Crystal & Symmetry & Case & Theory & Remark & Result \\
\hline
HfSnSSe3 & - & sheet, +3% biaxial strain in its plane & PET-OMat-S (machine-learned potential) & - & energy difference ΔE with respect to the unstrained lattice 12.82 meV per atom; mean in-plane 2D stress (positive = tensile) 1.488 N/m \\
C3Si2 & I-4m2, tetragonal & uniaxially strained by +2.4% along [001] & Tersoff (force field) & - & energy difference ΔE with respect to the unstrained lattice 7.428 meV per atom; uniaxial stress (+ tensile, − compressive) 10.38 GPa \\
3R-CuLaO2 & - & biaxial ε_∥ = +1.5%, (0001) plane & MACE-MPA-0 (machine-learned potential) & - & energy difference ΔE with respect to the unstrained lattice 4.211 meV per atom; average in-plane normal stress (+ tensile, − compressive) 2.428 GPa \\
tetramanganese nitride (Mn4N) & Pm-3m, cubic & biaxial ε_∥ = +2.4%, (111) plane & PBE & doubtful: it includes the strain energy of another functional's geometry & energy difference ΔE with respect to the unstrained lattice -7.320 meV per atom \\
ordered Hf0.25Ti0.75O2 & Cmmm, orthorhombic & +1% biaxial strain parallel to (001), zero out-of-plane strain & PBEsol & - & energy difference ΔE with respect to the unstrained lattice 2.755 meV per atom; average in-plane normal stress (+ tensile, − compressive) 4.446 GPa \\
mercury(II) sulfide (HgS) & P63mc, hexagonal & [11-20]–[1-100] shear strain: +1.12% & LAK & - & energy difference ΔE with respect to the unstrained lattice 0.047 meV per atom; shear stress 0.123 GPa \\
Sn3S5Se & P3m1 & +0.75% biaxial strain in the (0001) plane & PBE+D3(BJ) & - & energy difference ΔE with respect to the unstrained lattice 1.073 meV per atom; average in-plane normal stress (+ tensile, − compressive) 1.024 GPa \\
SO6I2 & C2/c & +1.5% shear strain between [010] and [100] & PET-OMat-S+D3(BJ) (machine-learned potential) & - & energy difference ΔE with respect to the unstrained lattice 0.460 meV per atom; shear stress 0.581 GPa \\
Ruddlesden-Popper O4Sr2Zr & - & uniaxially strained by -2.4% along [001] & rigid-ion Morse (force field) & - & energy difference ΔE with respect to the unstrained lattice 5.881 meV per atom; uniaxial stress (+ tensile, − compressive) -5.075 GPa \\
alpha-trisilicon tetranitride & P31c, trigonal & -1.5% biaxial strain parallel to (10-10), zero out-of-plane strain & GFN1-xTB (tight binding) & - & energy difference ΔE with respect to the unstrained lattice 7.256 meV per atom; average in-plane normal stress (+ tensile, − compressive) -7.023 GPa \\
ordered Mg0.5Zn0.5O & P3m1, trigonal & uniaxially strained by +3% along [11-20] & PBEsol & - & energy difference ΔE with respect to the unstrained lattice 3.727 meV per atom; uniaxial stress (+ tensile, − compressive) 3.384 GPa \\
ordered Hf0.75Zr0.25S1.5Se0.5 & Cm, monoclinic & biaxial ε_∥ = +2.4%, (100) plane & PBE+D3(BJ) & - & energy difference ΔE with respect to the unstrained lattice 11.43 meV per atom; average in-plane normal stress (+ tensile, − compressive) 3.440 GPa \\
ordered Zr0.5Ti0.5O2 & Pmma, orthorhombic & biaxial ε_∥ = -1.5%, (001) plane & r2SCAN & - & energy difference ΔE with respect to the unstrained lattice 5.074 meV per atom; average in-plane normal stress (+ tensile, − compressive) -4.195 GPa \\
Mn3O7Zn & R-3, rhombohedral & biaxial ε_∥ = +1%, (0001) plane & MACE-MPA-0 (machine-learned potential) & - & energy difference ΔE with respect to the unstrained lattice 2.352 meV per atom; average in-plane normal stress (+ tensile, − compressive) 3.260 GPa \\
Ba2O6SnTi & Pmm2, orthorhombic & biaxial ε_∥ = +0.5%, (010) plane & PBE & - & energy difference ΔE with respect to the unstrained lattice 0.410 meV per atom; average in-plane normal stress (+ tensile, − compressive) 1.119 GPa \\
tiemannite (mercury(II) selenide) & - & biaxial ε_∥ = +2.4%, (111) plane & r2SCAN & - & energy difference ΔE with respect to the unstrained lattice 8.442 meV per atom; average in-plane normal stress (+ tensile, − compressive) 1.905 GPa \\
LaAgTi2O6 & P4/mmm & +1.2% biaxial strain in the (001) plane & PBE & - & energy difference ΔE with respect to the unstrained lattice 3.051 meV per atom; average in-plane normal stress (+ tensile, − compressive) 3.355 GPa \\
InGa7Te3Se5 & P3m1 & +3.38% shear strain between [11-20] and [0001] & PBE+D3(BJ) & - & energy difference ΔE with respect to the unstrained lattice 0.877 meV per atom; shear stress 0.297 GPa \\
rhombohedral barium titanium oxide & R3m, rhombohedral & +2% uniaxial deformation along [0001], cell otherwise fixed & rigid-ion Morse (force field) & doubtful & energy difference ΔE with respect to the unstrained lattice 5.206 meV per atom; uniaxial stress (+ tensile, − compressive) 6.398 GPa \\
Ge3Cl8 & P21/c & +0.8% uniaxial strain along [010] & rev-vdW-DF2 & - & energy difference ΔE with respect to the unstrained lattice 0.170 meV per atom; uniaxial stress (+ tensile, − compressive) 0.278 GPa \\
NaSr2LaTi4O12 & P-42m & +1.6% biaxial strain in the (001) plane & PBE & - & energy difference ΔE with respect to the unstrained lattice 5.332 meV per atom; average in-plane normal stress (+ tensile, − compressive) 4.601 GPa \\
ordered TlTa0.5Nb0.5O3 & P4/mmm, tetragonal & uniaxially strained by +3% along [110] & MACE-MPA-0+D3(BJ) (machine-learned potential) & - & energy difference ΔE with respect to the unstrained lattice 8.058 meV per atom; uniaxial stress (+ tensile, − compressive) 6.390 GPa \\
CSTa2 & Amm2, orthorhombic & +2.4% biaxial strain parallel to (001), zero out-of-plane strain & MACE-MPA-0 (machine-learned potential) & - & energy difference ΔE with respect to the unstrained lattice 18.96 meV per atom; average in-plane normal stress (+ tensile, − compressive) 8.248 GPa \\
ordered PbHf0.5Ti0.5O3 & Pmm2, orthorhombic & uniaxially strained by -1% along [010] & SevenNet-l3i5 (machine-learned potential) & - & energy difference ΔE with respect to the unstrained lattice 0.723 meV per atom; uniaxial stress (+ tensile, − compressive) -1.623 GPa \\